Computed values

Calculations on Mg6CdZnO8 (magnesium cadmium zinc oxide) (P2/m) with DFT (PBEsol) yield a V/N of 9.9 A^3/atom.
With rev-vdW-DF2, we obtain for ZnSnO2 (zinc tin oxide) (P4mm) a V/N of 17.3 A^3/atom.
Calculations on Cd3Bi2S2Cl8 (C2/m) with r²SCAN+D3(BJ) yield a ρ_calc of 4.697 g/cm3, a mean nearest-neighbour distance of 2.601 angstrom, a cell length a of 12.94 angstrom, a cell length b of 7.573 angstrom, a cell length c of 9.079 angstrom and an interaxial angle β in the conventional cell of 118.8 deg.
Calculations on Sc3InAl2N6 (C2) (-1% uniaxial strain along [001]) with r2SCAN meta-GGA yield a cell length a of 5.387 angstrom, a cell length b of 9.307 angstrom, a cell length c of 5.352 angstrom, a ρ_calc of 5.080 g/cm3, a mean nearest-neighbour distance of 2.120 angstrom and a distance from aluminum to the closest atom in its first coordination shell of 2.057 angstrom.